CuAu-ordered GaAlN2 [P-4m2], neutral N vacancy, 32-atom cell, from the pure elements by AM05 (remark: doubtful: it includes the strain energy of another functional's geometry) → energy of formation 4.98 eV